HSE06 run on rhombohedral CaPtH6 (space group #166) finished: calculated energy gap = 3.2 eV
r2SCAN run on tetragonal Ta5Ge (space group #115) finished: calculated energy gap = 0.0 eV